DFT results

We ran r²SCAN+rVV10//rev-vdW-DF2 on the reaction Ru(Me-amd)2(CO)2* → Ru(CH3NC(CH3)NCH2)(Me-amd)(CO)2* + H* on Ru(0001) precovered with 1.3 Me-amd per nm² (1.59 nm² cell, Me-amd: N,N'-dimethylacetamidinate) (remark: the same calculation in rev-vdW-DF2 missed its lab check on clean surfaces' barriers; the search may have missed a lower arrangement of the layer; the clean surface was searched harder than the layer) and found that its difference in gas-referenced transition-state energy between the covered and clean surfaces (covered − clean) is 0.56 eV.
When H$_{2}$* → 2 H* on hfac-precovered Rh(211) (2.2 hfac nm⁻²) (1.78 nm² cell, hfac: hexafluoroacetylacetonate) is calculated with RPBE//rev-vdW-DF2 (remark: the search may have missed a lower arrangement of the layer; the clean surface's cell may differ in width), the difference in gas-referenced transition-state energy between the covered and clean surfaces (covered − clean) is 0.51 eV.